formula  system  theory  remark  out-of-plane polarization in the film's middle as a share of the bulk's [%]
a shorted capacitor of wurtzite Al0.67Sc0.33N (0001) between Mo(110) electrodes  8 cation planes thick, ordered alloy with zigzag chains of the rarer cation, bcc Mo strained to fit the film, abrupt single-domain model, with 1 N removed and 1 O added for each outermost cation at its top interface, polarized away from the top interface  r2SCAN+rVV10  not checked against measurements  103
ferroelectric t-BaTiO3(001) (P4mm) between (001)-oriented aluminum plates with no voltage across them  16 cation planes thick, ending in TiO2 below and BaO above, fcc Al strained to fit the film, started as one domain, polarized away from the top interface  r2SCAN+rVV10  not checked against measurements; an electrode reconstructed; carriers spilled into the film in r2SCAN+rVV10, so barriers and fields reflect a pinned band edge, not the interface  83